How well do first-principles methods describe rock-salt TmSb?

Grüneisen parameter at 300 K
- lab: -1.4 (single crystal, crystal-field Schottky contribution, below 10 K, not lattice value, thermal expansion)
- calculated, PBEsol, quasi-harmonic to first order: 1.4